Q: What does optB88-vdW//r2SCAN+rVV10 give for the reaction [C3H3N2]* + Ru(tmm)(CO)3 → [C3H3N2]Ru(tmm)(CO)2* + CO (Ru(tmm)(CO)3 = tricarbonyl(trimethylenemethane)ruthenium) at a full inhibitor layer of imidazole (bound by imidazole → C3H3N2* + ½ H2; 4.4 per nm²), less one molecule per cell, on Ru(0001) (clean surface) (lateral cell area: 1.57 nm²) (remark: not checked against measurements; other bonds change too)?
A: The energy of the adsorbed products relative to the separated reactants is -1.85 eV and the ΔE_r for non-interacting reactants going to non-interacting products is 0.02 eV.

Task: estimate the transition-state theory on HSE06-D3(BJ)//r2SCAN+rVV10 result for MoO2Cl2 adsorbed on a full inhibitor layer of aniline (bound by aniline → C6H6N* + H*; 1.7 per nm²) on bare amorphous HfO2 substrate (lateral cell area: 1.19 nm²) (remark: not checked against measurements; one patch of a glass that a learned potential made; with estimated vibrations).
Answer: activation energy for molecular desorption from the Arrhenius equation at 400 °C 1.69 eV, lg(k_des/s⁻¹), molecular desorption, T = 250 °C 0.7, lg(k_des/s⁻¹), molecular desorption, T = 400 °C 4.4 and lg(k_des/s⁻¹), molecular desorption, T = 550 °C 6.7

Task: estimate the transition-state theory on ωB97M-V//r2SCAN+rVV10 result for the reaction OH* + Si(nBu)(OH)3 → C4H11O3Si* + H2O (Si(nBu)(OH)3 = butyltrihydroxysilane) on methyl-functionalized amorphous SiO2 (model of SiOCH) with 2.8 Si-CH3/nm² and 1.4 OH/nm² (A = 1.45 nm², P = 10 Pa) (remark: r2SCAN+rVV10 missed its lab check on sticking probabilities; one patch of a glass that a learned potential made; the slab may have a lower form).
Answer: log10[k(250 °C)/s⁻¹] for the adsorbed precursor state reacting -2.3

Task: estimate the optB88-vdW//r2SCAN+rVV10 result for the reaction Ru(PhEt)* + H2 → Ru(PhEt)(H2) (which leaves the surface, with the co-reactant's H-H bond parted) on amorphous Si3N4 with 4.3 NH2 and 4.3 NH per nm², carrying the product of Ru(PhEt)(Et-chd) → Ru(PhEt)* + Et-chd (1.16 nm² cell) (remark: not checked against measurements; a higher saddle may lie on the way; a lower path may exist; a spin crossing wasn't calculated; its edge-sharing tetrahedra may be unusually reactive; its electronic state is in doubt; one patch of a glass that a learned potential made; the precursor's own reaction is doubtful; the reference surface relaxed to a lower form; the slab has a lower form; the surface rearranged as it relaxed).
Answer: energy of the transition state with respect to the separated reactants 0.37 eV

Q: What does HSE06-D3(BJ)//r2SCAN+rVV10 give for the reaction Mo(PhEt)2 → Mo(PhEt)* + PhEt (Mo(PhEt)2 = bis(ethylbenzene)molybdenum) on wurtzite CoO(0001) with 5.7 bridging OH per nm² (a model of cobalt's native oxide) (1.40 nm² cell) (remark: r2SCAN+rVV10 missed its lab check on barriers; a lower path may exist)?
A: The activation energy E_a referenced to the adsorbed state is 1.21 eV and the energy of the transition state with respect to the separated reactants is 0.12 eV.

Task: estimate the r2SCAN+rVV10 result for the reaction RuCpEt(CO)2 → Ru(C5H5)(CO)2* + Et* (RuCpEt(CO)2 = dicarbonyl(cyclopentadienyl)(ethyl)ruthenium) at a full inhibitor layer of butanethiol (bound by BuSH → C4H9S* + ½ H2; 5.6 per nm²), less one molecule per cell, on clean TiN(100) surface (lateral cell area: 1.78 nm²) (remark: not checked against measurements; from a constrained structure, not a true saddle; the inhibitors move aside, over an unknown barrier; the reference layer relaxed to a lower form).
Answer: energy of the transition state with respect to the separated reactants 3.40 eV and inhibitor-induced shift in transition-state energy (inhibited minus uninhibited surface, each at its best site) 3.73 eV

Q: What does transition-state theory on r2SCAN+rVV10 give for the reaction Mo(cht)(CO)3 → Mo(cht)(CO)2* + CO* (Mo(cht)(CO)3 = tricarbonyl(cycloheptatriene)molybdenum) at a full inhibitor layer of pyridine (bound by pyridine → C5H4N* + ½ H2; 4.7 per nm²) on W(110) (clean surface) (A = 1.48 nm², P = 10 Pa) (remark: not checked against measurements; a higher saddle may lie on the way; the inhibitors move aside, over an unknown barrier; with estimated vibrations)?
A: The log10(r_net / s⁻¹) per site at 150 °C, competing reactions neglected is -25.7, the log10(r_net / s⁻¹) per site at 250 °C, competing reactions neglected is -21.6 and the log10(r_net / s⁻¹) per site at 350 °C, competing reactions neglected is -18.8.

Task: estimate the optB88-vdW//r2SCAN+rVV10 result for the reaction Mo(NtBu)2(NMe2)2 → Mo(NtBu)2(NMe2)* + NMe2* (Mo(NtBu)2(NMe2)2 = bis(tert-butylimido)bis(dimethylamido)molybdenum) on bare Co(0001) (1.47 nm² cell) (remark: not checked against measurements).
Answer: energy of the adsorbed products relative to the separated reactants -3.21 eV

Task: estimate the r2SCAN+rVV10 result for the reaction Ru(PhEt)(Et-chd) → Ru(PhEt)* + Et-chd (Ru(PhEt)(Et-chd) = (1-ethyl-1,4-cyclohexadiene)(ethylbenzene)ruthenium) on amorphous Al2O3 with a surface F density of 7.2 nm⁻² (lateral cell area: 1.11 nm²) (remark: not checked against measurements; one patch of a glass that a learned potential made; the slab has a lower form).
Answer: energy of the adsorbed products relative to the separated reactants 0.56 eV, ΔE_r for non-interacting reactants going to non-interacting products 1.05 eV and ΔE_des (gaseous product) 0.49 eV

Q: What does r2SCAN+rVV10 give for the reaction Ru(tmm)(CO)3 → Ru(tmm)(CO)2* + CO (Ru(tmm)(CO)3 = tricarbonyl(trimethylenemethane)ruthenium) at a full inhibitor layer of acetylacetone (enol) (bound by Hacac + OH* → C5H7O2* + H2O; 2.5 per nm²), less one molecule per cell, on disordered RuO2 on Ru(0001) with an OH density of 3.8 nm⁻² (ruthenium native-oxide model) (lateral cell area: 1.57 nm²) (remark: a spectator ligand has slipped on or left its metal; an unconfirmed saddle; one patch of a glass that a learned potential made)?
A: The atoms-in-molecules (AIM) charge of the reacting O atom at the transition state is -1.07 e, the atoms-in-molecules (AIM) charge of the reacting Ru atom at the transition state is 0.95 e and the atoms-in-molecules (AIM) charge of the reacting C atom at the transition state is 0.95 e.

Q: What does transition-state theory on rev-vdW-DF2//r2SCAN+rVV10 give for the reaction Ru(tmm)(CO)3 → Ru(tmm)(CO)2* + CO* (Ru(tmm)(CO)3 = tricarbonyl(trimethylenemethane)ruthenium) at a full inhibitor layer of pyridine (bound by pyridine → C5H4N* + ½ H2; 4.7 per nm²), less one molecule per cell, on bare Cu(111) (1.48 nm² cell, gas at 10 Pa) (remark: not checked against measurements; an unconfirmed saddle; the inhibitors move aside, over an unknown barrier; with estimated vibrations)?
A: The log10[k(250 °C)/s⁻¹] for the adsorbed precursor state reacting is -6.9, the log10 of the reverse rate constant in s⁻¹ at 250 °C is 9.7 and the log10 of the forward turnover frequency in s⁻¹ at 250 °C, neglecting the reverse reaction is -16.7.

Task: estimate the r2SCAN+rVV10 result for the reaction Ru(cymene)(chd·H)* + H2 → Ru(chd·H)(H2)* + cymene (with further changes of bonds) on Si(100)-(2×1), with one H on each dimer atom, carrying the product of Si-H* + Ru(cymene)(chd) → Si-Ru(cymene)(chd·H)* (lateral cell area: 1.18 nm²) (remark: not checked against measurements; other bonds change too; the gaseous product is hardly bound there; the precursor's own reaction is doubtful).
Answer: energy of the adsorbed products relative to the separated reactants 0.17 eV